DFT results

With ωB97M-V//ωB97X-D3(BJ), we obtain for gaseous CrO2(OH) (name: hydroxodioxochromium) a chromium 3d content of the orbital vacated by vertical electron removal of 66 %, an oxygen 2p content of the orbital vacated by vertical electron removal of 22 %, a chromium 4s content of the orbital vacated by vertical electron removal of 8 % and a root-mean-square (RMS) radius of the orbital from which the electron is removed in vertical ionization of 1.1 Å.
With r2SCAN+rVV10, we obtain for vacancy-compensated Y-doped Pca2₁ Hf₀.₅Zr₀.₅O₂, Y on 6.25% of cation sites and vacancies on 1.56% of O sites (+1% biaxially strained (001) film, disorder represented by a single Hf₁₅Zr₁₅Y₂O₆₃ SQS, concerted polarization flip via Pbcm as the oxygens pass between cations from one side of their plane to the other) an average anion displacement during polarization switching, measured against the cations of 0.718 Å and a path-averaged dynamical charge of the anion of -2.05 e.
Calculations on a Zr atom (in C8H23N4Zr; bonded to H and 4 N, and to 2 W of the surface) of reacted Zr(NMe2)4 (split into C8H23N4Zr (on W) and H (on W)) on clean W(110) (surface coverage 0.88 nm⁻²) with RPBE ΔSCF on r2SCAN+rVV10 geometries (remark: not checked against measurements; other products may be lower; less sure for a transition metal in a compound) yield a core-level Zr 3d5/2 binding-energy shift (relative to Zr bonded to 4 N in gaseous Zr(NMe2)4, after adding the adsorbate-free surface's work function) of -0.39 eV.
With rev-vdW-DF2, we obtain for the formation of SiClF₂* and an adsorbed chlorine atom from SiCl₂F₂* on silicon-terminated C49-type TiSi₂(021) (Miller indices for a < c < b) (remark: not checked against measurements) a reaction energy relative to isolated adsorbed species, without coadsorbate interactions of -1.11 eV.